DFT results

* MgNb2Ni3 [P4/mmm], +1.6% biaxial strain in the (001) plane, other dimensions held: HSEsol (remark: without LO-TO splitting) highest phonon wavenumber at q = 0 (without LO–TO splitting) 272 1/cm
* PtNO2F6 [Cmmm], at 6 GPa: rVV10 magnetic moment per atom 0.10 Bohr magnetons per atom
* FrCdI3 [Pm-3m]: PET-MAD-S 1.6 (machine-learned potential) mean atomic volume 42.7 Å³/atom
* GeSi10C [P3m1], -2% biaxial strain in the (0001) plane: AM05 elastic strain energy 9.769 meV atom⁻¹, half-trace of the in-plane stress tensor (compression negative) -4.316 GPa
* MgZnTe2 [P-4m2], +2.4% strain along [001], no Poisson relaxation: DD-r2SCANH calculated lowest direct bandgap 2.746 eV
* Cd4Hg2S4TeSe [P1], +4.5% isotropic strain within the (001) plane: DFT (r2SCAN) unit cell dimension a 7.725 angstrom, unit cell dimension b 7.727 angstrom, cell length c 7.273 angstrom, calculated density 5.666 g/cc, mean distance to the closest neighbouring atom 2.611 angstrom, shortest center-to-vertex distance in the Cd coordination polyhedron 2.560 angstrom
* Ga2AlBSb4 [P3m1], -1% biaxial strain in the (0001) plane: MACE-MPA-0 (machine-learned potential) mean atomic volume 26.4 Å³/atom
* CaLaAsS [R3m]: DFT (r2SCAN) m_e* 0.35 m_e
* Zr2Ir [I4/mcm], +4.5% shear strain between [100] and [001]: WC near-Fermi-level density of states (DOS, window half-width ≈ 0.2 eV) 1.112 states/eV per atom
* NbV3Au2 [P-1]: DFT (r2SCAN) average distance from Nb to its 10 nearest neighbors 2.769 angstrom
* HgCd2STe2 [C2]: hybrid DFT (HSE06) mean atomic volume 28.5 Å³/atom
* BaAu2SiO3Se [P1]: DFT (r2SCAN) low-frequency dielectric constant 12.3
* ZrTi2SSe5 [P3m1]: r2SCAN+D3(BJ) mean atomic volume 22.6 Å³/atom
* AlIn3Se4 [Pm-3m]: r2SCAN+SOC near-Fermi-level density of states (DOS, window half-width ≈ 0.4 eV) 0.440 states/eV per atom
* ZnTe (zinc telluride) [P6422], under biaxial strain of +2.4% in the (11-20) plane, other dimensions fixed: bond-order (force field) (remark: doubtful: it relaxed to a cell whose proportions differ from the given one's by over 8%) min. optical phonon freq. at Γ (imag. as negative) 46.50 1/cm
* CaSc2TiO6 [R-3]: BLYP mean atomic volume 13.9 Å³/atom
* CuAsSe [P-3m1]: hybrid DFT (HSE06) near-Fermi-level density of states (DOS, window half-width ≈ 0.2 eV) 0.226 states/eV per atom
* V2PdAgS4 [P-3m1]: PBEsol+DMFT long-time d-shell moment in the paramagnet (maximum over sites) 0.220 μB, maximum equal-time d-shell moment 1.816 μB, mass enhancement m*/m 1.330
* Nb3Sc2Zn [P4/mmm]: PET-OMat-S (machine-learned potential) bulk modulus K 104 GPa
* Pb3Si5Ge8 [R3m], with the lattice vectors of Sn3Si5Ge8: r2SCAN+rVV10 near-Fermi-level density of states (DOS, window half-width ≈ 0.4 eV) 0.130 states/eV per atom
* Pb2SiGe2 [Cm], with the lattice vectors of Sn2SiGe2: DFT-PBEsol (remark: without LO-TO splitting) highest phonon wavenumber at q = 0 (without LO–TO splitting) 384 1/cm
* Ti2C (dititanium carbide) [P-31m]: rSCAN calculated E_g 0.00 eV
* TiIrMgAl [F-43m]: PET-MAD-S 1.6 (machine-learned potential) formation enthalpy -0.63 eV per atom
* Al3B2P5 [R3m]: DFT-PBEsol m_e* 0.35 m_e
* AlGaSe2 [Cm], with the lattice vectors of AlGaTe2: PET-OMat-S+D3(BJ) (machine-learned potential) min. optical phonon freq. at Γ (imag. as negative) 48.78 1/cm
* TiTaNi2Si2 [Amm2]: MACE-MPA-0 (machine-learned potential) (remark: doubtful: it relaxed to a cell whose proportions differ from the given one's by over 8%) formation enthalpy -0.40 eV per atom
* SrIn2S2Se2 [Cccm]: DFT (r2SCAN) m_e* 0.26 m_e
* CsRbNa2BrCl3 [Cm]: DFT-PBEsol low-frequency dielectric constant 6.1
* Pt4SiGe3 [Pm]: DFT (r2SCAN) calculated density 13.23 g/cc, mean distance to the closest neighbouring atom 2.461 angstrom, unit cell dimension a 5.752 angstrom, unit cell dimension b 3.671 angstrom, cell length c 6.100 angstrom, lattice parameter β (conventional cell) 90.19 °
* HgTe [F-43m], +2% uniaxial strain along [111]: DFT (r2SCAN) min. optical phonon freq. at Γ (imag. as negative) 97.01 1/cm, directionally averaged lattice thermal conductivity κ_L at 300 K 1.240 W/mK, lattice thermal conductivity perpendicular to the c axis at 300 K 1.211 W/mK, lattice thermal conductivity parallel to c (300 K) 1.299 W/mK, average lattice thermal conductivity of the isotopically pure crystal at 300 K 1.242 W/mK; vs measured: unstrained HgTe (F-43m): thermal conductivity = 0.02 W/(cm K); unstrained HgTe (sphalerite, F-43m): thermal conductivity = 2 W/(m K) (300 K)
* Zr4FeNi [P4/mmm]: EAM (force field) bulk modulus K 120 GPa
* CuAgZnSiSTe3 [P1]: DFT-PBEsol mean atomic volume 25.0 Å³/atom